First-principles data

[r2SCAN+rVV10] LiPt (3 1 0) (#221): work function Φ = 3.6 eV
[RPBE] SmRu2 (1 1 1) (#227) (remark: on (111), nearest to Ru): RPBE activation energy for N2* dissociation = 0.74 eV, E_ads(dissociated N2, adjacent fragments, RPBE) = -0.65 eV
[HSE (32% exact exchange)] Ge defect in Al38Ga9B1N48 (−2% strain): energy relative to the unstrained binaries = 83 meV per cation
[r2SCAN meta-GGA] NaZr3P4 (0001) (#166): work function Φ = 1.9 eV
[VASP (PBE+U)] Sr incorporated into AlN: E_t − E_v = 1.495 eV, hole capture barrier ΔE_b = 0.415 eV, DLTS T_max = 745 K
[r2SCAN+rVV10] BaNiSn3 (I4mm), (101) surface, no spin: surface energy γ = 0.9 J m-2
[r2SCAN meta-GGA] ScNi3H (#221): mass density = 7.20 g/cm³, E_coh = 4.41 eV per atom, total DOS at the Fermi energy = 0.095 per eV per atom
[r2SCAN+rVV10] BaNH (0 0 1) (#62): surface energy γ = 0.5 J m-2
[r2SCAN meta-GGA] BaNi12Be6 (13-41) (#166), nonmagnetic calculation: surface energy γ = 2.0 J m-2
[r2SCAN+rVV10] MnBrCl (#59): formation energy per atom = -1.4 eV per atom
[HSE06 hybrid DFT] HfSnS4 (#164): calculated energy band gap = 1.9 eV
[r2SCAN meta-GGA] PrMg (#221) (remark: 4f levels left out): calculated energy band gap = 0.0 eV
[r2SCAN meta-GGA] U2N2Te (#164): net magnetic moment μ = 0.0 μB/atom
[r2SCAN meta-GGA] LiCuNb2S4 (#166): mean atomic volume = 17 Å³/atom
[rev-vdW-DF2] B2SeS (#160): formation energy per atom = -0.3 eV per atom
[HSE06 hybrid DFT] Ag4O(SeO4) (#82): calculated direct gap E_g^dir = 0.90 eV